Computed values

compound & system & theory & remark & activation energy of the vacancy hop relative to Ru's own (barrier difference less binding) [eV] \\
\hline
Nb on Ru's site in amorphous Ru72B28 & mean over sites & RPBE on r²SCAN geometries & the same calculation in r2SCAN missed its lab check; a learned potential made the glass; some hops differ from the host atom's; only 2 sites gave a value; sites were chosen for an easy hop of the host's atom & -0.57 \\